{"compound": "Mg₃Pt₃Al₂", "space_group": "P6₃/mcm", "method": "r2SCAN meta-GGA", "density of electronic states g(E) within roughly 0.4 eV on either side of the Fermi level [states/eV per atom]": 0.345}
{"compound": "Ca2PbI6", "space_group": "P-31m", "system": "sheet, 2 layers", "method": "vdW-DF3-opt1", "electron effective mass [m_0]": 0.76}
{"compound": "SrCa₂Te₃", "space_group": "P3̄m1", "system": "(101̄0) facet, 11.8 Å slab", "method": "DFT-LDA", "remark": "doubtful: it includes the strain energy of another functional's geometry", "surface energy σ [J/m2]": 1.00}
{"compound": "Mg₄LaGa₃", "space_group": "P4/mmm", "system": "neutral v_Ga (8-fold site), pure-element reservoirs, 32-atom supercell", "method": "vdW-DF-C09", "remark": "doubtful: it includes the strain energy of another functional's geometry", "formation enthalpy [eV]": 1.31}
{"compound": "In4Se3S", "space_group": "P-3m1", "system": "neutral Se vacancy (site 2 of 3), 48-atom cell, from the pure elements", "method": "r2SCAN+D3(BJ)", "formation enthalpy [eV]": 2.59}
{"compound": "CaTi2O4-type MgAl₂O₄", "system": "Na_Al, with 25% sodium", "method": "PBEsol+SOC", "total magnetic moment per cell [μB]": 1.999, "largest atomic spin magnetic moment [μB]": 0.544, "magnitude of the largest atomic orbital magnetic moment [μB]": 0.004}
{"compound": "Cs₂HfCl₄Br₂", "space_group": "C2/m", "system": "(100) facet, 19.1 Å slab", "method": "r2SCAN+SOC", "remark": "doubtful: it includes the strain energy of another functional's geometry", "surface energy σ [J/m2]": 0.11}
{"compound": "YV₆Sn₆", "space_group": "P6/mmm", "system": "Ga_Sn (6-fold site), 1 out of 18", "method": "HSE06 hybrid DFT", "density of electronic states g(E) within roughly 0.4 eV on either side of the Fermi level [states/eV per atom]": 0.400}
{"compound": "Tl₂Sn₂S₃", "space_group": "C2/c", "method": "RS-DDH", "calculated largest energy gap near the Fermi level [eV]": 1.255, "calculated energy gap between occupied and unoccupied states [eV]": 1.255}
{"compound": "Na₄NiPtSe₄", "space_group": "Cm", "method": "DFT-LDA", "enthalpy of mixing ΔH_mix from the Cmc21 end members Na₂PtSe₂ and Na₂NiSe₂ [meV atom⁻¹]": 7.304}
{"compound": "Zr₂NbBi", "space_group": "P4/mmm", "method": "vdW-DF-cx", "remark": "doubtful: it includes the strain energy of another functional's geometry", "ΔHf [eV/atom]": -0.24}
{"compound": "ferroelectric LiTaO₃", "space_group": "R3c", "system": "Al_Ta, 1 out of 8", "method": "LAK", "total magnetic moment per cell [μB]": 2, "largest atomic spin magnetic moment [μB]": 0.524}
{"compound": "CaNiSi₂", "space_group": "C2/c", "system": "Pb_Si (4-fold site), 1 out of 16", "method": "DFT-LDA", "density of electronic states g(E) within roughly 0.4 eV on either side of the Fermi level [states/eV per atom]": 0.428}
{"compound": "PtSbAs", "space_group": "P2₁3", "method": "SevenNet-l3i5 (machine-learned potential)", "cell volume per atom [Å3/atom]": 21.0}
{"compound": "SnGeBi₂Se₅", "space_group": "Cm", "system": "(010) facet, 11.6 Å slab", "method": "DFT (PBEsol)", "electron affinity [eV]": 3.89}
{"compound": "CaTl2O4", "space_group": "Cmcm", "system": "Ge substituting for Tl, 1 in 12", "method": "HSE06 hybrid DFT", "remark": "doubtful: it includes the strain energy of another functional's geometry", "substitution energy [eV]": -2.45}